zinc blende magnesium sulfide was studied in DFT-LDA, where its GH equals 18.73 GPa, its Young's modulus (Voigt–Reuss–Hill average) equals 51.07 GPa, its stiffness matrix element C11 equals 75.27 GPa, its stiffness matrix element C12 equals 55.64 GPa and its stiffness matrix element C44 equals 28.83 GPa.
Within Stillinger-Weber (force field), Zn8S5Se3 in P3m1 is found to have a GH of 30.34 GPa, a Young's modulus (Voigt–Reuss–Hill average) of 81.22 GPa, a stiffness matrix element C11 of 124.3 GPa, a stiffness matrix element C12 of 63.81 GPa, a stiffness matrix element C13 of 61.17 GPa and a stiffness matrix element C33 of 134.7 GPa.
Gd2TiN3 in Immm was studied in SevenNet-0 (machine-learned potential), where its GH equals 81.46 GPa, its Young's modulus (Voigt–Reuss–Hill average) equals 209.2 GPa, its Poisson's ratio from the Hill-averaged bulk and shear moduli equals 0.284, its longitudinal wave speed cL in a polycrystal equals 5.666 km s⁻¹, its transverse wave speed cT in a polycrystalline solid equals 3.112 km s⁻¹ and its Debye temperature from elastic constants equals 435.9 K.
Within PET-MAD-S 1.6 (machine-learned potential), TaWAl6 in P4/mmm is found to have a GH of 89.80 GPa, a Young's modulus (Voigt–Reuss–Hill average) of 221.1 GPa, a stiffness matrix element C11 of 220.7 GPa, a stiffness matrix element C12 of 133.9 GPa, a stiffness matrix element C13 of 52.68 GPa and a stiffness matrix element C33 of 313.5 GPa.